{"compound": "Nb5Pd4As4", "space_group": "I4/m", "method": "PBEsol", "shear modulus G [GPa]": 67, "Young's modulus of elasticity [GPa]": 181}
{"compound": "MgHgGe2As4", "space_group": "I-4", "method": "r2SCAN+rVV10", "shear modulus G [GPa]": 30, "Young's modulus of elasticity [GPa]": 77}
{"compound": "Ti3NiO", "space_group": "Cmcm", "method": "r²SCAN", "shear modulus G [GPa]": 93, "Young's modulus of elasticity [GPa]": 240}
{"compound": "BaNiH3", "space_group": "P63/mmc, no. 194", "method": "r²SCAN", "shear modulus G [GPa]": 28, "Young's modulus of elasticity [GPa]": 73}